First-principles data

formula  symmetry  theory  direct absorption onset at α = 1 μm⁻¹ [eV]  calculated absorption onset relative to the band gap [eV]  direct absorption onset at α = 10 μm⁻¹ [eV]  direct-transition absorption coefficient α(589 nm) [per μm]  maximum theoretical PV efficiency for a 0.5-micrometer-thick absorber (direct absorption only) [%]
trigonal ZnBeSe2  P3m1  r2SCAN shifted to the HSE06 gap  3.42  0.06  4.68  0.00  1.5
calcioaravaipaite (Ca2PbAlF9)  -  r2SCAN shifted to the HSE06 gap with spin–orbit coupling  6.72  0.00  6.72  0.00  0.0